formula	symmetry	system	functional	bulk modulus [GPa]
Ge1 Pb1	F-43m	lattice fixed to that of SnGe	PET-OMat-S (machine-learned potential)	61